compound	symmetry	case	theory	remark	result
Nb2CoNi3	P6_3/mmc, hexagonal	-	optPBE-vdW	-	density of states within about 0.4 eV of the Fermi level 1.452 states/eV per atom; spin polarisation near the Fermi level -0.85 %; largest spin moment on one atom 0.709 μB
D024 TiPd3	P6_3/mmc, hexagonal	Hf dopant on a Ti site (site 1 of 2), 1 in 12	rMS-RPBEl	-	density of states within about 0.4 eV of the Fermi level 0.377 states/eV per atom
TiNi2Al5	I4/mmm, tetragonal	-	rVV10	-	density of states within about 0.4 eV of the Fermi level 0.338 states/eV per atom
La3Sb2S	P-3m1, trigonal	neutral Sb self-interstitial, 24-atom cell	DFT (r2SCAN)	doubtful: the average over energy may be far from the value at the Fermi level itself, and can even change the other way	density of states within about 0.4 eV of the Fermi level 0.263 states/eV per atom